{"compound": "4H-SiC", "system": "silicon-site gallium neighboring a carbon interstitial, 4H host, defect with charge 0 and Cs point-group symmetry", "method": "PBEsol at r2SCAN's lattice", "length of the defect's C-C bond [Å]": 1.296}
{"compound": "adsorbate-free Ta (110) facet", "system": "C atom (in C4F2; bonded to C, and to 4 Ta of the surface) of reacted hexafluorobutadiene (split into 4 × F (on Ta) and C4F2 (on Ta)), at a coverage of 0.81/nm²", "method": "r2SCAN+rVV10", "remark": "other products may be lower", "interatomic distance between bonded C atoms [Å]": 1.39, "shortest adsorbate–surface C–Ta distance [Å]": 2.07, "maximum C–Ta bond distance to the substrate [Å]": 2.63, "height h above the top non-H atom of the adsorbate-free slab [Å]": 1.3}
{"compound": "adsorbate-free Cu (111) facet", "system": "C atom (bonded to 2 C and Si) of intact adsorbed SiPh(OMe)3, at a coverage of 0.67/nm²", "method": "r2SCAN+rVV10", "interatomic distance between bonded C atoms [Å]": 1.41, "r(C-Si) [Å]": 1.84, "height h above the top non-H atom of the adsorbate-free slab [Å]": 2.6}